{"formula": "Y4SnSe2S", "sg": "Imma", "xc": "r²SCAN+rVV10", "occupied Se 4p band center relative to the Fermi level [eV]": -4.91, "occupation n_3p per S atom": 4.7, "occupied S 3p band center relative to the Fermi level [eV]": -5.24}
{"formula": "S2 Sb1 Sn6 Te3", "sg": "C2/m", "xc": "r²SCAN+rVV10", "occupied S 3p band center relative to the Fermi level [eV]": -3.51}
{"formula": "BaEuHgTe3", "sg": "Cmcm", "xc": "r²SCAN+rVV10", "occupied Hg 5d band center relative to the Fermi level [eV]": -8.27, "occupation n_5s per Te atom": 1.8, "occupied Te 5s band center relative to the Fermi level [eV]": -11.75, "occupation n_5p per Te atom": 4.9, "occupied Te 5p band center relative to the Fermi level [eV]": -3.00}
{"formula": "Cu1 La1 P2", "sg": "P4/nmm", "xc": "r2SCAN", "occupied P 3p band center relative to the Fermi level [eV]": -3.04}
{"formula": "Bi3 Te4", "sg": "C2/m", "xc": "r²SCAN+rVV10", "occupied Te 5p band center relative to the Fermi level [eV]": -3.04}
{"formula": "Cr1 Mn2 S6 Tl2", "sg": "C2/m", "xc": "r2SCAN", "occupied Cr 3d band center relative to the Fermi level [eV]": -2.73, "occupation n_3p per S atom": 4.7, "occupied S 3p band center relative to the Fermi level [eV]": -3.47}
{"formula": "Co1 K1 S3 Ta1", "sg": "P21/m", "xc": "r2SCAN", "occupied S 3p band center relative to the Fermi level [eV]": -4.52}
{"formula": "As2 P1 Se3 Y6", "sg": "C2/m", "xc": "r2SCAN", "occupied P 3p band center relative to the Fermi level [eV]": -3.50, "occupation n_4p per Se atom": 4.7, "occupied Se 4p band center relative to the Fermi level [eV]": -4.82}
{"formula": "Au1 Sn1 Te2 Tl1", "sg": "P2/c", "xc": "r²SCAN+rVV10", "occupied Sn 5s band center relative to the Fermi level [eV]": -6.78, "occupation n_5p per Sn atom": 2.2, "occupied Sn 5p band center relative to the Fermi level [eV]": -3.60, "occupation n_5s per Te atom": 1.8, "occupied Te 5s band center relative to the Fermi level [eV]": -11.49, "occupation n_5p per Te atom": 4.3}
{"formula": "Y4GeAsTe2", "sg": "P2/m", "xc": "r²SCAN+rVV10", "occupied As 4s band center relative to the Fermi level [eV]": -11.27, "occupation n_4p per As atom": 4.0, "occupied As 4p band center relative to the Fermi level [eV]": -3.18, "occupation n_5s per Te atom": 1.6, "occupied Te 5s band center relative to the Fermi level [eV]": -12.38, "occupation n_5p per Te atom": 4.6}
{"formula": "As2 Gd1 Ni2", "sg": "I4/mmm", "xc": "r2SCAN", "occupied As 4s band center relative to the Fermi level [eV]": -12.47, "occupation n_4p per As atom": 3.7, "occupied As 4p band center relative to the Fermi level [eV]": -4.85}
{"formula": "La1 Se3 Ta1", "sg": "C2/m", "xc": "r2SCAN", "occupied Se 4p band center relative to the Fermi level [eV]": -3.23}
{"formula": "NdAsS", "sg": "Pnma", "xc": "r2SCAN", "occupied S 3p band center relative to the Fermi level [eV]": -2.93}
{"formula": "La2 Pb1 Sb1", "sg": "Cmcm", "xc": "r²SCAN+rVV10", "occupied Pb 6p band center relative to the Fermi level [eV]": -1.75, "occupation n_5s per Sb atom": 1.5, "occupied Sb 5s band center relative to the Fermi level [eV]": -8.80, "occupation n_5p per Sb atom": 3.7, "occupied Sb 5p band center relative to the Fermi level [eV]": -2.01}
{"formula": "As1 Ba2 Se5", "sg": "Cm", "xc": "r²SCAN+rVV10", "occupied Se 4p band center relative to the Fermi level [eV]": -2.95}
{"formula": "ZnIn5Se8", "sg": "F-43m", "xc": "r²SCAN+rVV10", "occupied Se 4p band center relative to the Fermi level [eV]": -3.95}
{"formula": "Al1 C2 Sb1 Sc4", "sg": "P-6m2", "xc": "r2SCAN", "occupied Sb 5s band center relative to the Fermi level [eV]": -9.69, "occupation n_5p per Sb atom": 3.6, "occupied Sb 5p band center relative to the Fermi level [eV]": -3.24}
{"formula": "Ba2MgIn2Sb4", "sg": "C2/m", "xc": "r²SCAN+rVV10", "occupied Sb 5s band center relative to the Fermi level [eV]": -9.38, "occupation n_5p per Sb atom": 4.0, "occupied Sb 5p band center relative to the Fermi level [eV]": -2.71}
{"formula": "Zn2GaCr3Te8", "sg": "R-3m", "xc": "r²SCAN+rVV10", "occupied Cr 3d band center relative to the Fermi level [eV]": -2.37, "occupation n_5s per Te atom": 1.8, "occupied Te 5s band center relative to the Fermi level [eV]": -11.38, "occupation n_5p per Te atom": 4.6, "occupied Te 5p band center relative to the Fermi level [eV]": -2.84}
{"formula": "Sb2 Sc1 Y1", "sg": "R-3m", "xc": "r²SCAN+rVV10", "occupied Sb 5p band center relative to the Fermi level [eV]": -2.39}
{"formula": "CsCeCoS3", "sg": "Cmcm", "xc": "r²SCAN+rVV10", "occupied Co 3d band center relative to the Fermi level [eV]": -2.85, "occupation n_3p per S atom": 4.8, "occupied S 3p band center relative to the Fermi level [eV]": -3.19}
{"formula": "Bi3 Na3 Sr2 Yb1", "sg": "Amm2", "xc": "r²SCAN+rVV10", "occupied Bi 6p band center relative to the Fermi level [eV]": -2.45}
{"formula": "Bi6 In12 Sr1", "sg": "R-3", "xc": "r²SCAN+rVV10", "occupied Bi 6p band center relative to the Fermi level [eV]": -2.48}
{"formula": "In4 Se1 Te3", "sg": "P2/c", "xc": "r²SCAN+rVV10", "occupied Te 5p band center relative to the Fermi level [eV]": -3.41, "occupation n_4p per Se atom": 4.5, "occupied Se 4p band center relative to the Fermi level [eV]": -3.60}
{"formula": "BaIn3Bi2", "sg": "C2/m", "xc": "r²SCAN+rVV10", "occupied Bi 6s band center relative to the Fermi level [eV]": -10.75, "occupation n_6p per Bi atom": 3.6, "occupied Bi 6p band center relative to the Fermi level [eV]": -2.36}
{"formula": "Bi2 In1", "sg": "I4/mmm", "xc": "r²SCAN+rVV10", "occupied Bi 6p band center relative to the Fermi level [eV]": -2.61}
{"formula": "Ag1 Al1 Cu2 Se4", "sg": "I-42m", "xc": "r2SCAN", "occupied Se 4p band center relative to the Fermi level [eV]": -3.09}
{"formula": "Al2 Ba2 Ge2 P1", "sg": "C2/m", "xc": "r2SCAN", "occupied Ge 4p band center relative to the Fermi level [eV]": -1.75, "occupation n_3p per P atom": 4.5, "occupied P 3p band center relative to the Fermi level [eV]": -2.22}
{"formula": "C1 La4 Sb2", "sg": "I4/mmm", "xc": "r²SCAN+rVV10", "occupied Sb 5s band center relative to the Fermi level [eV]": -9.41, "occupation n_5p per Sb atom": 3.8, "occupied Sb 5p band center relative to the Fermi level [eV]": -2.65}
{"formula": "Cu2 Ga1 Se2 Te1", "sg": "Cc", "xc": "r2SCAN", "occupied Te 5s band center relative to the Fermi level [eV]": -11.44, "occupation n_5p per Te atom": 4.5, "occupied Te 5p band center relative to the Fermi level [eV]": -2.89, "occupation n_4p per Se atom": 4.6, "occupied Se 4p band center relative to the Fermi level [eV]": -3.51}
{"formula": "As1 C2 Zr4", "sg": "Cmcm", "xc": "r2SCAN", "occupied As 4p band center relative to the Fermi level [eV]": -3.98}
{"formula": "La4 Sr1 Te5", "sg": "I4/mmm", "xc": "r²SCAN+rVV10", "occupied Te 5p band center relative to the Fermi level [eV]": -3.93}